Computed values

Q: What does LDA give for InAl3Sb4 (P-4m2)?
A: The electron effective mass is 0.15 m_e.

Task: estimate the GGA-PBEsol result for Au3NbS3Te (R3m).
Answer: elastic Debye temperature 190.6 K

Q: What does r²SCAN give for Sc2ZnIn (P4/mmm)?
A: The density of states within about 0.4 eV of the Fermi level is 0.620 states/eV per atom.

Task: estimate the DD-PBE0 result for Rb2AuBi (Cmcm) (in the Rb2AgBi lattice).
Answer: computed smallest direct gap 1.459 eV

Q: What does rSCAN give for Mg2Ag6B (Fm-3m)?
A: The volume is 16.7 Å³/atom.

Task: estimate the r²SCAN result for MgY3C (Pm-3m).
Answer: volume 24.9 Å³/atom

Task: estimate the LAK result for InSn3C3N (Pm).
Answer: hole mass (harmonic mean over directions) 0.295 m_e

Task: estimate the rMS-RPBEl result for L10 AuCu (-1% axial strain in the [100] direction).
Answer: density of states within about 0.2 eV of the Fermi level 0.267 states/eV per atom, mean Fermi velocity 9.867 10⁵ m/s, energy relative to the unstrained cell 0.691 meV/atom and uniaxial stress, positive in tension -1.298 GPa

Q: What does PET-OMAD-S (machine-learned potential) give for D019 Ti3In (P6_3/mmc)?
A: The volume is 17.5 Å³/atom.

Q: What does r2SCAN+SOC give for TiVGe (I4/mmm) (+0.5% uniaxial strain along [100])?
A: The density of states within about 0.2 eV of the Fermi level is 0.520 states/eV per atom.

Task: estimate the HSE result for SnGe (P-3m1) (at 1 GPa).
Answer: volume 28.5 Å³/atom

Q: What does r²SCAN give for AgHg2BTe4 (I-4) (remark: doubtful: the gap is so narrow that the bands may be crossed or inverted)?
A: The computed smallest direct gap is 0.081 eV.